{"formula": "HfSe₃Te₃Zr₂", "case": "point defect As_Te (site 3 of 3) in a sheet, substitution level 1/9", "xc": "HSE", "density of states within about 0.4 eV of the Fermi level [states/eV per atom]": 0.105}
{"formula": "La2PtPd5", "sg": "Pbam", "case": "Zn substituting for Pt, 1 in 4", "xc": "r²SCAN", "density of states within about 0.4 eV of the Fermi level [states/eV per atom]": 0.211}
{"formula": "AlNNbTi", "sg": "P6̄m2, no. 187", "case": "neutral point defect Nb_Al (next to 6 Al and 6 Ti), supercell of 32 atoms", "xc": "HSE", "density of states within about 0.4 eV of the Fermi level [states/eV per atom]": 0.356}
{"formula": "IrPtSr₆", "sg": "P3̄1c, no. 163", "case": "neutral point defect v_Sr, supercell of 32 atoms", "xc": "LDA", "density of states within about 0.4 eV of the Fermi level [states/eV per atom]": 0.538}
{"formula": "Sb₂Sc₃Te", "sg": "C2/m, no. 12", "xc": "rev-vdW-DF2", "density of states within about 0.4 eV of the Fermi level [states/eV per atom]": 0.443}
{"formula": "Pt₃Se₁₀Zr₂", "sg": "P3̄m1, no. 164", "xc": "HSEsol", "density of states within about 0.4 eV of the Fermi level [states/eV per atom]": 0.090}
{"formula": "C₂Hf₃N₅Ti₄", "sg": "R3m, no. 160", "case": "point defect O_N (site 2 of 5), O doping level: 20%", "xc": "optB88-vdW", "remark": "doubtful: the average over energy may be far from the value at the Fermi level itself, and can even change the other way", "density of states within about 0.4 eV of the Fermi level [states/eV per atom]": 0.365}
{"formula": "Ir₃Ni₅Si₈", "sg": "Cm, no. 8", "case": "point defect Ru_Ir (6-fold site), substitution level 1/6", "xc": "HISS", "density of states within about 0.4 eV of the Fermi level [states/eV per atom]": 0.127}
{"formula": "Cu₂Ir", "sg": "P3̄m1, no. 164", "xc": "LDA", "density of states within about 0.4 eV of the Fermi level [states/eV per atom]": 0.674}
{"formula": "CuNi₃Pd", "sg": "Cmcm, no. 63", "xc": "HSE", "density of states within about 0.4 eV of the Fermi level [states/eV per atom]": 0.288, "spin polarisation near the Fermi level [%]": -20.29, "largest spin moment on one atom [μB]": 1.003}
{"formula": "Co4SnSb12", "sg": "Im-3", "xc": "rMGGAC", "density of states within about 0.4 eV of the Fermi level [states/eV per atom]": 0.301}
{"formula": "Al₂GaNiRh₂Ti₃", "sg": "Amm2, no. 38", "case": "neutral point defect v_Ti (site 2 of 2), supercell of 27 atoms", "xc": "SOGGA11", "density of states within about 0.4 eV of the Fermi level [states/eV per atom]": 0.651}
{"formula": "CPd₃", "sg": "P6₃22, no. 182", "xc": "LDA", "density of states within about 0.4 eV of the Fermi level [states/eV per atom]": 0.443}
{"formula": "BiPt₂Se₃", "sg": "R3̄m, no. 166", "case": "point defect Pb_Bi, substitution level 1/4", "xc": "r2SCAN+D3(BJ)", "density of states within about 0.4 eV of the Fermi level [states/eV per atom]": 0.407}
{"formula": "Co₇V", "sg": "P6̄m2, no. 187", "case": "point defect Pt_Co (site 2 of 3), substitution level 1/21", "xc": "r²SCAN", "remark": "doubtful", "density of states within about 0.4 eV of the Fermi level [states/eV per atom]": 0.810, "spin polarisation near the Fermi level [%]": -62.37, "net spin moment of the cell [μB]": 26.25, "largest spin moment on one atom [μB]": 1.953}
{"formula": "MoIr3", "sg": "P63/mmc", "case": "La substituting for Mo, 1 in 6", "xc": "LDA", "density of states within about 0.4 eV of the Fermi level [states/eV per atom]": 0.598}
{"formula": "Hf3Fe8Ga", "sg": "Cm", "xc": "vdW-DF2", "density of states within about 0.4 eV of the Fermi level [states/eV per atom]": 0.969, "spin polarisation near the Fermi level [%]": -11.17, "largest spin moment on one atom [μB]": 1.558}
{"formula": "LaRu2GeN", "sg": "Cmcm", "xc": "optB88-vdW", "density of states within about 0.4 eV of the Fermi level [states/eV per atom]": 0.526}
{"formula": "FeCoNi4S8", "sg": "I-4m2", "case": "N substituting for S (next to 1 Co and 3 Ni), 1 in 16", "xc": "r2SCAN+rVV10+SOC", "density of states within about 0.4 eV of the Fermi level [states/eV per atom]": 0.504}
{"formula": "Th3P4-type As₄Np₃", "sg": "I4̄3d, no. 220", "xc": "HSEsol", "density of states within about 0.4 eV of the Fermi level [states/eV per atom]": 0.201, "spin polarisation near the Fermi level [%]": 51.93, "largest spin moment on one atom [μB]": 3.020, "measured": "ordered moment 1.7 μB (for Np, 0 K, Mössbauer spectroscopy)"}
{"formula": "GeMg₂Rh₄Zr", "sg": "P4/mmm, no. 123", "xc": "GGA-PBEsol", "density of states within about 0.4 eV of the Fermi level [states/eV per atom]": 0.292}
{"formula": "CoNiSb₂Zr₂", "sg": "Fdd2, no. 43", "case": "point defect Rh_Co, substitution level 1/4", "xc": "GGA-PBEsol", "density of states within about 0.4 eV of the Fermi level [states/eV per atom]": 0.478}
{"formula": "ScRh2Ni", "sg": "P4/mmm", "case": "Pt substituting for Ni, 1 in 8", "xc": "optB88-vdW", "density of states within about 0.4 eV of the Fermi level [states/eV per atom]": 1.044}
{"formula": "Ba₂CaCu₂O₆Zn", "sg": "P4/mmm, no. 123", "xc": "GGA-PBEsol", "density of states within about 0.4 eV of the Fermi level [states/eV per atom]": 0.125}